DFT results

MgZn4SSe4 (R3m, No. 160), boron incorporated on the zinc sublattice (site 2 of 4), 1 in every 12 substituted; GGA-PBEsol (remark: doubtful); net spin moment of the cell: 0.298 μB; largest spin moment on one atom: 0.027 μB
TlGeF3 (P21/m, No. 11), 2D sheet, 2-layer-thick film; rev-vdW-DF2; electron affinity: 2.61 eV
Mg2CeLa (110) (Fm-3m, No. 225), 5.4 Å thick film; GGA-PBEsol; calculated band gap: 0.00 eV
In2Ga2ScAlN6 (P1, No. 1); r2SCAN meta-GGA (remark: doubtful: it includes the strain energy of another functional's geometry); energy of mixing from InGaAlN3 and InGaScN3 in the P21 structure: 13.45 meV/atom
chalcopyrite BeSnP2 (110), 9.5 Å thick film; SevenNet-0 (machine-learned potential); surface energy: 0.73 J/m2
BaMg2P2 (P-3m1), Rb substituting for Ba, 25% Rb; r2SCAN meta-GGA; lattice constant a: 4.338 Å; lattice constant c: 7.736 Å; mean distance from the doped site to its 6 nearest neighbours: 3.356 Å; change in volume per atom: 0.772 %
Zr3SiC4 (P63mc, No. 186); PET-OMat-S (machine-learned potential); elastic constant C44: 79.31 GPa; highest zone-centre vibration of the computed cell: 723.7 cm⁻¹
Pd4Co2Si3 (Amm2, No. 38); GGA-PBEsol; net moment: 0.09 μB/atom
TiSTe, neutral tellurium-on-titanium antisite in a sheet, with +3% equibiaxial in-plane strain applied to a 36-atom cell; r2SCAN+D3(BJ)-ATM (remark: doubtful); electron affinity: 4.93 eV
ordered PdGe0.5Si0.5 (P21, No. 4); PW91 (remark: doubtful: it includes the strain energy of another functional's geometry); energy of formation: -0.32 eV/atom
ordered AlSe0.5S0.5 (P-6m2, No. 187), phosphorus incorporated on the selenium sublattice, 1 in every 18 substituted; HSE06@PBE; calculated widest gap near the Fermi level: 1.072 eV; calculated gap between filled and empty levels: 0.498 eV; net spin moment of the cell: 1 μB; largest spin moment on one atom: 0.134 μB
Ti5NbN6 (C2/m), neutral Nb-on-Ti antisite (site 1 of 3), 36-atom cell; GGA-PBEsol; mean outward shift of the defect site's first shell of neighbours: 0.044 Å; largest shift of a host atom: 0.059 Å